First-principles data

1. CaFe5O8 (I-4m2): r2SCAN+U formation energy -1.9 eV/atom
2. BaSc2OF6 (Cmmm): r2SCAN formation energy -4.1 eV/atom
3. Ba2O6PbTe (R-3): r2SCAN+rVV10 formation energy -2.2 eV/atom
4. BiMnO5V (P-1): r2SCAN+U+rVV10 formation energy -2.1 eV/atom
5. RbKCl (R3m): r2SCAN+rVV10 formation energy -1.5 eV/atom
6. Hf5Te4 (I4/m): r2SCAN formation energy -0.7 eV/atom
7. Au2Lu2Sn (P42/mnm): PBE formation energy -0.8 eV/atom
8. TlCu2I3 (Cmcm): r2SCAN formation energy -0.4 eV/atom
9. CNb2Ti3 (I4/mmm): r2SCAN formation energy -0.3 eV/atom
10. GdCrS3 (Cmcm): PBE formation energy -1.4 eV/atom
11. MnNi2Al3 (P-3m1): r2SCAN formation energy -0.5 eV/atom
12. GaHInLa (P3m1): r2SCAN formation energy -0.6 eV/atom
13. LiCaWF8 (I-4): r2SCAN+U formation energy -3.3 eV/atom
14. Hf2S4Te2Zr (P-3m1): r2SCAN+rVV10 formation energy -1.5 eV/atom
15. Ba2O6PbW (R-3): HSE06 formation energy -2.3 eV/atom
16. CsEuO7Ta2 (P4/mmm): r2SCAN formation energy -3.0 eV/atom